Computed values

Within r²SCAN+rVV10, a Cl atom (bonded to 3 Mo of the surface; one of 3 alike) of reacted GaCl3 (split into Ga (on Mo) and 3 × Cl (on Mo)) on bare Mo(110) (coverage 0.89 per nm²) (remark: other products may be lower) is found to have a smallest r(Cl–Mo) to a substrate atom of 2.48 angstrom, a longest Cl–Mo(surf) bond length of 2.62 angstrom and a height above the topmost non-hydrogen atom of the adsorbate-free surface of 1.9 angstrom.